Computed values

Mg-for-Ga substitution at a Ga dangling bond with three N back-bonds near the interface of SiO2 on polar Al0.25Ga0.75N surfaces, site in Al0.25Ga0.75N, distance to interface 1 = 0.6 Å, Al0.25Ga0.75N(0001) metal face next to SiO2 by HSE06 (remark: one site in one model; a metastable level; includes a wider rearrangement of the stack; a broken-symmetry spin state; its depth differs with its charge; this method missed its lab check) => thermodynamic charge transition level ε(+2/+1) referenced to the Al0.25Ga0.75N valence band maximum 0.02 eV
Ga on Si's site near the interface of Si3N4 on the polar faces of Al0.25Ga0.75N, 4.0 Å into the amorphous Si3N4 from interface 1, the metal face, (0001), of Al0.25Ga0.75N against Si3N4, at a site bonded to 4 N by r²SCAN (remark: one site in one model; one charge is only metastable; the glass itself may hold the carrier; its rebonding leaves an atom further out short of a bond; involves a charge at which the stack's own anions bond to each other; the same calculation in HSE06 missed its lab check) => thermodynamic charge transition level ε(+1/-1) referenced to the Al0.25Ga0.75N valence band maximum 0.38 eV